formula & space group & theory & remark & energy of formation [eV/atom] \\
\hline
ordered Ta0.5Nb0.5P & #7 & WC & doubtful: it includes the strain energy of another functional's geometry & -1.06 \\
Al2 As4 B1 Ga1 & #111 & PET-MAD-S 1.6 (machine-learned potential) & - & -0.31 \\